Formula; System; Functional; Remark; Result
N on O's site in amorphous In-Zn oxide (In:Zn = 1:1); at an O site originally bonded to In at 2.08 Å, In at 2.09 Å, In at 2.26 Å, In at 2.33 Å; DFT (r2SCAN); "a learned potential made the glass; not checked against measurements, and a related check on crystals missed; a single hole may be bound too weakly; one site in one model"; "transition level below conduction band (+1/0) 0.62 eV; transition level above valence band (+1/0) 0.29 eV"
an interstitial O2 molecule in amorphous In-Ga-Zn oxide (In:Ga:Zn = 1:3:6); mean over sites beside voids; HSE06 (relaxed in HSE06); "a learned potential made the glass; not checked against measurements, and a related check on crystals missed"; "transition level below conduction band (0/-2) 0.75 eV; transition level below conduction band (0/-1) 0.78 eV; transition level below conduction band (-1/-2) 0.72 eV"
self-trapped-hole peroxide state (q = +2) in a-In-Ga-Zn-O with In:Ga:Zn = 2:1:3; located within a few Å of an O atom contributing to the VBM, whose bonds were originally 1.93 Å to Zn and 2.04 and 2.07 Å to In; DFT (r2SCAN); "a learned potential made the glass; not checked against measurements, and a related check on crystals missed; a single hole may be bound too weakly; one site in one model; the holes would rather be in the valence band"; "transition level below conduction band (+2/+1) 1.36 eV; transition level above valence band (+2/+1) -0.16 eV"
self-trapped holes (a peroxide at charge +2) in amorphous In-Ga-Zn oxide (In:Ga:Zn = 1:3:2); on atoms within a few Å of an O site at the top of the valence band, originally bonded to Ga at 1.84 Å, Ga at 1.86 Å, Zn at 1.97 Å; HISS; "a learned potential made the glass; not checked against measurements, and a related check on crystals missed; one site in one model"; "transition level below conduction band (+2/0) 2.52 eV; transition level above valence band (+2/0) 1.31 eV"